Simulation summary

compound; symmetry; system; functional; remark; E_form [eV]
Pd4In3Al; R3, No. 146; neutral aluminum vacancy, relative to the pure elements, supercell of 32 atoms; PET-MAD-S 1.6 (machine-learned potential); -; 2.23
Ge3Si7C2; Cm, No. 8; neutral silicon vacancy (site 4 of 7), relative to the pure elements, supercell of 36 atoms; r²SCAN; -; 2.98
Ta3W2N5; Amm2, No. 38; neutral nitrogen vacancy (site 1 of 5), relative to the pure elements, supercell of 50 atoms; r²SCAN; -; 2.32
WMoS4; P-6m2; neutral H interstitial, 24-atom cell, from the pure elements; LAK; doubtful: it includes the strain energy of another functional's geometry; 1.90